Calculated properties

DFT (LDA) gives Ga2 S2 Te1 (space group Cc) (remark: doubtful: it includes the strain energy of another functional's geometry) a ΔH_f of -0.6 eV per atom.